Computed values

formula & system & functional & remark & Si 2p3/2 core ionization energy (relative to the vacuum level of the surface with no adsorbate, calibrated using one experimental peak) [eV] & silicon 2p3/2 core-electron binding energy shift (ΔCEBE) from the same level in the substrate [eV] \\
\hline
SiO$_{2}$ (amorphous, dried, strained and exposed Si, free OH: 1.4/nm²) & Si atom (bonded to H and 3 N) of intact adsorbed SiH(NMe2)3, adsorption density 0.69 nm⁻² & HSE06 ΔSCF on r²SCAN+rVV10 geometries & its lab check passed, but had no case like this; one small patch, and a learned potential made the glass; the surface is metastable, as it has a lower form; at best metastable, as a reacted form is lower & 107.60 & -1.25 \\
pristine (0001) facet of β-phase Si$_{3}$N$_{4}$ & surface Si atom (bonded to 3 N, and to C of the adsorbate; 0.2 Å below the adsorbate-free surface's top heavy atom) beside reacted Ta(NMe2)5 (split into C8H23N4Ta (on N and Si), H (on N) and C2H6N (on Si)), adsorption density 0.67 nm⁻² & HSE06 ΔSCF on r²SCAN+rVV10 geometries & its lab check passed, but had no case like this; the surface is metastable, as it has a lower form; other products may be lower & 106.25 & -0.56 \\
adsorbate-free Si(111) (2×2) surface with adatoms and rest atoms & surface Si atom (bonded to 4 Si, and to N of the adsorbate; 0.1 Å above the adsorbate-free surface's top heavy atom) beside intact adsorbed SiMe3(NMe2), adsorption density 0.65 nm⁻² & HSE06 ΔSCF on r²SCAN+rVV10 geometries & its lab check passed, but had no case like this; the real surface's full reconstruction is left out & 105.19 & 1.09 \\